formula	space group	method	result	measured
Na₂PtC₆N₆	P3̄1m	DFT (PBEsol)	atomic volume 17.1 Å³/atom	-
Sr₂RhZnN	P4/mmm	DFT (PBEsol)	lowest ω_opt(Γ) (< 0 if imaginary) 31.93 1/cm	-
WTaMoNi5	Cm	vdW-DF-C09	electronic density of states near the Fermi level (within about 0.2 eV) 1.067 states/eV per atom	-
Cu₂HgPbSeTe₃	Cm	r2SCAN meta-GGA	atomic volume 29.7 Å³/atom	-
CrPd₃	I4/mmm	TM	magnetization M 0.77 μB/atom	-
SrAl₂ZrO₆	R32	WC	calculated minimum direct band gap 3.588 eV	-
Co₂Se₃	R3̄	HSE06 hybrid DFT	magnetization M 0.25 μB/atom	-
graphitic ZnO	-	DFT (PBEsol)	me* 0.16 m₀	ZnO (wurtzite, P63mc): electron mass = 0.27 m_e